Within HSE06-D3(BJ)//r2SCAN+rVV10, the reaction O-AlEt2* + H → O-AlEt* + C2H6 (ligand's removal by a hydrogen atom; following O-H* + AlEt3 → O-AlEt2* + C2H6; the grafted Al is bonded to one O and one OH of the surface) on (101) face of α-cristobalite (SiO2) bearing 4.9 single silanols (≡Si–OH) per square nanometre (lateral cell size 1.63 nm²) (remark: not checked against measurements) is found to have an adsorption energy E_ads of the reactant (negative = exothermic) of 0.06 eV, a net energy change from isolated reactants to isolated products of -0.95 eV, an E(adsorbed products before desorption) − E(separated reactants) of -1.24 eV and a desorption energy of the gas-phase product of 0.30 eV.